Computed values

DFT-PBE run on La2YLuO6 in P3m1, +0.5% uniaxial strain along [0001] finished: CBM effective mass = 1.09 m_e
SevenNet-0 (machine-learned potential) run on Ge3Si3N8 in R-3m finished: bulk modulus = 281 GPa
DFT-PBEsol run on CuZnS2 in P3m1 finished: lowest zone-center optical phonon frequency (negative if imaginary) = 70.96 cm⁻¹
DFT-PBEsol run on AlNbO4 in P-4m2, at 5 GPa finished: calculated E_g (direct) = 2.291 eV
MACE-MPA-0 (machine-learned potential) run on rutile TiO2, -2% uniaxial strain along [001] finished: E_strain = 4.759 meV atom⁻¹, σ_uniaxial (tensile > 0) = -7.193 GPa
DFT (LDA) run on B4 MgO finished: θ_D from the mean sound velocity = 596.0 K; vs lab value: MgO (Fm-3m): Debye temperature 942 K (298 K, from elastic constants, sound velocities)
DFT-PBE run on MgZnO2 in R3m, +0.5% biaxial strain in the (0001) plane finished: (0001) out-of-plane strain = -0.339 %
DFT-r2SCAN run on double perovskite MgBa2TeO6 finished: bulk modulus = 126 GPa
PET-OMat-S (machine-learned potential) run on VAlCSi in R3m finished: C44 = 87.65 GPa, Poisson's ratio ν_H in the Hill approximation = 0.263, aggregate compressional wave velocity V_P = 8.047 km s⁻¹, S-wave velocity of the polycrystalline material = 4.560 km s⁻¹, θ_D from the mean sound velocity = 660.2 K
SevenNet-l3i5 (machine-learned potential) run on Lu2YAl3O9 in Cmmm (remark: without LO-TO splitting) finished: top zone-centre optical mode = 830 cm⁻¹
rev-vdW-DF2 run on SnSc2Te4 in R-3m finished: reciprocal of the direction-averaged inverse hole effective mass = 0.370 m_e
DFT-PBEsol run on InBAl2P4 in Pmm2 finished: calculated E_g (direct) = 0.528 eV
MACE-MPA-0 (machine-learned potential) run on AuLiGa in F-43m finished: cell volume per atom = 19.4 Å3/atom
rev-vdW-DF2 run on SnGeS2Se2 in P2/m finished: lowest zone-center optical phonon frequency (negative if imaginary) = 66.76 cm⁻¹
DFT-r2SCAN run on Ca2Y2CSb2 in P-6m2 (remark: doubtful: it includes the strain energy of another functional's geometry) finished: E_f = -0.64 eV/atom
DFT-PBE run on SnSi2O6 in C222, +3% biaxial strain in the (100) plane, other dimensions held finished: E_strain = 15.63 meV atom⁻¹, half-trace of the in-plane stress tensor (compression negative) = 5.259 GPa
DFT-r2SCAN run on SnSiO4 in I-4m2 finished: calculated E_g (direct) = 3.400 eV
PW91 run on Ga2AlAs3 in P3m1, +2.4% biaxial strain in the (0001) plane finished: CBM effective mass = 0.05 m_e
LAK run on WC-type MoP, -2% biaxial strain in the (0001) plane finished: density of electronic states g(E) within roughly 0.2 eV on either side of the Fermi level = 0.329 states/eV per atom, average electron speed at the Fermi level = 6.969 10⁵ m/s
DFT-PBEsol run on tetragonal Ruddlesden-Popper Sr3Hf2O7 in I4/mmm finished: calculated band gap E_g = 3.60 eV
DFT-r2SCAN run on HfVNb2N4 in P2/m, +1.6% biaxial strain in the (100) plane finished: cell volume per atom = 10.8 Å3/atom
PBE+D3(BJ) run on MoWSe4 in P-6m2 finished: D_calc = 8.326 g/cm3, average nearest-neighbor distance = 2.532 Å, lattice constant a = 3.279 Å, c = 12.76 Å, ⟨d_NN⟩ (W site, 6-fold coordination) = 2.536 Å
DFT-r2SCAN run on Ba2FeNbO6 in P4/mmm (remark: not the ground state) finished: E_f = -2.82 eV/atom
PET-OMat-S (machine-learned potential) run on LaAgTa2O7 in I-4m2, -2% uniaxial strain along [110] finished: cell volume per atom = 15.0 Å3/atom